Computed values

formula  system  functional  remark  result
atomic fluorine overlayer on the Ni/Si-terminated (010) surface of NiSi (b < a < c setting)  cell cross-section 1.16 nm^2  r2SCAN+rVV10//rev-vdW-DF2  not checked against measurements  mean formation energy per adsorbate (0.9 per nm², against F2(g)) -4.60 eV; mean formation energy per adsorbate (3.5 per nm², against F2(g)) -4.61 eV; mean formation energy per adsorbate (6.9 per nm², against F2(g)) -4.58 eV
amorphous HfOF2  reaction Hf* + 4 F* + 2 SiCl4(g) → Hf vacancy + HfF2Cl2(g) + 2 SiFCl3(g) at a top Hf atom (originally bonded to 6 F), 1.39 nm² cell  HSE06-D3(BJ)//r2SCAN+rVV10  r2SCAN+rVV10 missed its lab check on which materials etch; one site of one small amorphous model  overall reaction energy per atom removed 1.92 eV